DFT results

Cs3Li3Sb2 (R-3m, #166) by evGW@r2SCAN => computed direct band gap 2.832 eV
LaCuO3 (Ama2, #40) by revPBE0 => computed direct band gap 3.441 eV, VRH shear modulus G 56.89 GPa, VRH Young's modulus 147.5 GPa, VRH Poisson's ratio 0.296, longitudinal acoustic velocity (polycrystalline average) 5.766 km s⁻¹, transverse wave speed cT in a polycrystalline solid 3.101 km s⁻¹